First-principles data

Within PET-OMat-S (machine-learned potential), ordered Rb0.5K0.5ZnBi (space group P-3m1, #164) is found to have a second-order elastic constant C44 of 7.66 GPa, a Poisson's ratio ν_H in the Hill approximation of 0.215, a v_L (polycrystal) of 2.675 km s⁻¹, a polycrystalline transverse sound velocity of 1.612 km s⁻¹ and a Θ_D (elastic) of 159.7 K.
Within SevenNet-l3i5 (machine-learned potential), Ni2LaBaAs2 (space group P-3m1, #164) is found to have a second-order elastic constant C44 of 28.10 GPa, a Poisson's ratio ν_H in the Hill approximation of 0.339, a v_L (polycrystal) of 4.064 km s⁻¹, a polycrystalline transverse sound velocity of 2.005 km s⁻¹ and a Θ_D (elastic) of 237.5 K.
Within SevenNet-0 (machine-learned potential), In5AlAs6 (space group R3) is found to have a second-order elastic constant C44 of 18.50 GPa, a Poisson's ratio ν_H in the Hill approximation of 0.314, an empirically estimated Vickers hardness of 2.960 GPa, a v_L (polycrystal) of 3.763 km s⁻¹, a polycrystalline transverse sound velocity of 1.961 km s⁻¹ and a Θ_D (elastic) of 213.8 K.
Within MACE-MPA-0 (machine-learned potential), PdYSi2 (space group R-3m, #166) is found to have a second-order elastic constant C44 of 69.27 GPa, a Poisson's ratio ν_H in the Hill approximation of 0.310, a v_L (polycrystal) of 5.800 km s⁻¹, a polycrystalline transverse sound velocity of 3.042 km s⁻¹ and a Θ_D (elastic) of 386.1 K.
ordered Mg0.5Cd0.5PbN2 (space group I-4, #82) was studied in SevenNet-l3i5 (machine-learned potential), where its second-order elastic constant C44 equals 47.81 GPa, its Poisson's ratio ν_H in the Hill approximation equals 0.353, its v_L (polycrystal) equals 4.364 km s⁻¹, its polycrystalline transverse sound velocity equals 2.082 km s⁻¹ and its Θ_D (elastic) equals 273.4 K.
Nb2BaF6 (space group P-31m, #162) was studied in PET-MAD-S 1.6 (machine-learned potential), where its second-order elastic constant C44 equals 32.79 GPa, its frequency of the highest optical mode at Γ in the computed cell equals 490.5 cm-1, its Poisson's ratio ν_H in the Hill approximation equals 0.341, its v_L (polycrystal) equals 4.667 km s⁻¹, its polycrystalline transverse sound velocity equals 2.293 km s⁻¹ and its Θ_D (elastic) equals 309.7 K.
Cu3IrMg2 (space group R-3m, #166) was studied in SevenNet-0 (machine-learned potential), where its second-order elastic constant C44 equals 35.96 GPa, its Poisson's ratio ν_H in the Hill approximation equals 0.351, its v_L (polycrystal) equals 4.655 km s⁻¹, its polycrystalline transverse sound velocity equals 2.227 km s⁻¹ and its Θ_D (elastic) equals 303.1 K.
Cs2Mg2Si2O7 (space group P-31m) was studied in MACE-MPA-0 (machine-learned potential), where its second-order elastic constant C44 equals 48.70 GPa, its Poisson's ratio ν_H in the Hill approximation equals 0.271, its v_L (polycrystal) equals 6.077 km s⁻¹, its polycrystalline transverse sound velocity equals 3.408 km s⁻¹ and its Θ_D (elastic) equals 478.0 K.
Within MACE-MPA-0 (machine-learned potential), RhRu4MoNb2 (space group P4/mmm, #123) is found to have a second-order elastic constant C44 of 85.99 GPa, a Poisson's ratio ν_H in the Hill approximation of 0.359, a v_L (polycrystal) of 5.640 km s⁻¹, a polycrystalline transverse sound velocity of 2.647 km s⁻¹ and a Θ_D (elastic) of 356.9 K.
Within PET-MAD-S 1.6 (machine-learned potential), AlGa2ZnBa (space group I-4m2, #119) is found to have a second-order elastic constant C44 of 50.13 GPa, a Poisson's ratio ν_H in the Hill approximation of 0.206, a v_L (polycrystal) of 4.272 km s⁻¹, a polycrystalline transverse sound velocity of 2.600 km s⁻¹ and a Θ_D (elastic) of 304.4 K.
AlNi7 (space group I4/mmm, #139) was studied in EAM (force field), where its second-order elastic constant C44 equals 126.2 GPa, its Poisson's ratio ν_H in the Hill approximation equals 0.317, its v_L (polycrystal) equals 5.759 km s⁻¹, its polycrystalline transverse sound velocity equals 2.979 km s⁻¹ and its Θ_D (elastic) equals 447.1 K.
Within LDA, Sn2Rh (space group Fm-3m, #225) is found to have a second-order elastic constant C44 of 33.43 GPa, a Poisson's ratio ν_H in the Hill approximation of 0.368, a v_L (polycrystal) of 4.337 km s⁻¹, a polycrystalline transverse sound velocity of 1.981 km s⁻¹ and a Θ_D (elastic) of 242.5 K.
ZnAgAu2 (space group P4mm, #99) was studied in PBEsol, where its second-order elastic constant C44 equals 60.86 GPa, its isotropically averaged Drude plasma energy equals 8.217 eV, its ħω_p,ab equals 8.279 eV, its c-axis unscreened plasma energy equals 8.092 eV, its ρ_0λ averaged over transport directions equals 9.072 10⁻¹⁶ Ω m² and its in-plane ρ_0 × λ (⊥ c) equals 8.736 10⁻¹⁶ Ω m².
Within PET-OMat-S+D3(BJ) (machine-learned potential), TiBaP2S8 (space group P-3, #147) is found to have a second-order elastic constant C44 of 24.89 GPa, a Poisson's ratio ν_H in the Hill approximation of 0.223, a v_L (polycrystal) of 4.728 km s⁻¹, a polycrystalline transverse sound velocity of 2.822 km s⁻¹ and a Θ_D (elastic) of 337.0 K.
GaCuLu (space group P6_3/mmc, #194) was studied in PET-OMAD-S (machine-learned potential), where its second-order elastic constant C44 equals 40.69 GPa, its Poisson's ratio ν_H in the Hill approximation equals 0.275, its v_L (polycrystal) equals 3.831 km s⁻¹, its polycrystalline transverse sound velocity equals 2.136 km s⁻¹ and its Θ_D (elastic) equals 272.7 K.
ordered Pd2Ge0.5Si0.5 (space group P4/mmm, #123) was studied in PBEsol, where its second-order elastic constant C44 equals 54.23 GPa, its Poisson's ratio ν_H in the Hill approximation equals 0.354, its v_L (polycrystal) equals 5.103 km s⁻¹, its polycrystalline transverse sound velocity equals 2.423 km s⁻¹ and its Θ_D (elastic) equals 324.7 K.
Within PET-MAD-S 1.6+D3(BJ) (machine-learned potential), chalcopyrite ZnSiN2 is found to have a second-order elastic constant C44 of 178.3 GPa, a Poisson's ratio ν_H in the Hill approximation of 0.257, a v_L (polycrystal) of 8.642 km s⁻¹, a polycrystalline transverse sound velocity of 4.945 km s⁻¹ and a Θ_D (elastic) of 756.1 K.
SrAg2S2 (space group P-3m1) was studied in PET-MAD-S 1.6 (machine-learned potential), where its second-order elastic constant C44 equals 18.85 GPa, its Poisson's ratio ν_H in the Hill approximation equals 0.329, its v_L (polycrystal) equals 3.959 km s⁻¹, its polycrystalline transverse sound velocity equals 1.997 km s⁻¹ and its Θ_D (elastic) equals 236.4 K.
Cd2PbSSe2 (space group P3m1, #156) was studied in LDA, where its second-order elastic constant C44 equals 39.72 GPa, its Poisson's ratio ν_H in the Hill approximation equals 0.304, its v_L (polycrystal) equals 3.924 km s⁻¹, its polycrystalline transverse sound velocity equals 2.082 km s⁻¹ and its Θ_D (elastic) equals 244.7 K.
Pb3ZnSnTe5 (space group R3m) was studied in PET-OMAD-S (machine-learned potential), where its second-order elastic constant C44 equals 21.30 GPa and its Poisson's ratio ν_H in the Hill approximation equals 0.399.
AlZnSr4 (space group P4/mmm, #123) was studied in PET-OMat-S (machine-learned potential), where its second-order elastic constant C44 equals 12.60 GPa, its Poisson's ratio ν_H in the Hill approximation equals 0.219, its v_L (polycrystal) equals 3.273 km s⁻¹, its polycrystalline transverse sound velocity equals 1.964 km s⁻¹ and its Θ_D (elastic) equals 192.2 K.
Ga7P3As3Sb (space group R3m, #160) was studied in PBEsol, where its second-order elastic constant C44 equals 38.17 GPa, its Poisson's ratio ν_H in the Hill approximation equals 0.252, its empirically estimated Vickers hardness equals 6.347 GPa, its v_L (polycrystal) equals 5.070 km s⁻¹, its polycrystalline transverse sound velocity equals 2.921 km s⁻¹ and its Θ_D (elastic) equals 342.9 K.
ordered MgIn0.5Ga1.5O4 (space group R-3m, #166) was studied in PET-OMAD-S (machine-learned potential), where its second-order elastic constant C44 equals 42.61 GPa, its Poisson's ratio ν_H in the Hill approximation equals 0.345, its v_L (polycrystal) equals 6.592 km s⁻¹, its polycrystalline transverse sound velocity equals 3.210 km s⁻¹ and its Θ_D (elastic) equals 482.1 K.
Within PET-MAD-S 1.6 (machine-learned potential), Zn3Mg3S4Se2 (space group P3m1, #156) is found to have a second-order elastic constant C44 of 20.05 GPa, a Poisson's ratio ν_H in the Hill approximation of 0.326, a v_L (polycrystal) of 5.194 km s⁻¹, a polycrystalline transverse sound velocity of 2.639 km s⁻¹ and a Θ_D (elastic) of 313.2 K.
Within PET-OMAD-S (machine-learned potential), AlGa2B2Sb5 (space group R3m, #160) is found to have a second-order elastic constant C44 of 27.73 GPa, a Poisson's ratio ν_H in the Hill approximation of 0.281, an empirically estimated Vickers hardness of 4.861 GPa, a v_L (polycrystal) of 4.385 km s⁻¹, a polycrystalline transverse sound velocity of 2.419 km s⁻¹ and a Θ_D (elastic) of 278.0 K.
Within PBEsol, ordered GaP0.25As0.5Sb0.25 (space group R3m, #160) is found to have a second-order elastic constant C44 of 34.78 GPa, a Poisson's ratio ν_H in the Hill approximation of 0.263, an empirically estimated Vickers hardness of 5.616 GPa, a v_L (polycrystal) of 4.737 km s⁻¹, a polycrystalline transverse sound velocity of 2.688 km s⁻¹ and a Θ_D (elastic) of 310.9 K.
Within SevenNet-0 (machine-learned potential), SrNi3Si2 (space group P6/mmm) is found to have a second-order elastic constant C44 of 53.08 GPa, a Poisson's ratio ν_H in the Hill approximation of 0.305, a v_L (polycrystal) of 5.369 km s⁻¹, a polycrystalline transverse sound velocity of 2.845 km s⁻¹ and a Θ_D (elastic) of 382.8 K.
Within PET-MAD-S 1.6 (machine-learned potential), Ti3W2Ta4 (space group P-3m1, #164) is found to have a second-order elastic constant C44 of 30.29 GPa, a Poisson's ratio ν_H in the Hill approximation of 0.389, a v_L (polycrystal) of 3.718 km s⁻¹, a polycrystalline transverse sound velocity of 1.585 km s⁻¹ and a Θ_D (elastic) of 206.7 K.
Fe4TiSc (space group F-43m, #216) was studied in PBEsol (remark: doubtful), where its second-order elastic constant C44 equals 94.13 GPa, its largest atomic spin magnetic moment equals 1.676 Bohr magnetons, its Poisson's ratio ν_H in the Hill approximation equals 0.289, its v_L (polycrystal) equals 6.228 km s⁻¹, its polycrystalline transverse sound velocity equals 3.394 km s⁻¹ and its Θ_D (elastic) equals 481.4 K.
ZnRbSb (space group P6_3/mmc, #194) was studied in SevenNet-0+D3(BJ) (machine-learned potential), where its second-order elastic constant C44 equals 7.10 GPa, its Poisson's ratio ν_H in the Hill approximation equals 0.322, its v_L (polycrystal) equals 2.744 km s⁻¹, its polycrystalline transverse sound velocity equals 1.406 km s⁻¹ and its Θ_D (elastic) equals 147.1 K.
LiAg2NbSe4 (space group P-42m) was studied in PET-OMat-S (machine-learned potential), where its second-order elastic constant C44 equals 4.90 GPa and its Poisson's ratio ν_H in the Hill approximation equals 0.258.
Within HSE06, AuCrZr2 (space group Fm-3m, #225) (remark: doubtful: a missing or small moment may come from starting with too little spin, or none) is found to have a second-order elastic constant C44 of 40.27 GPa.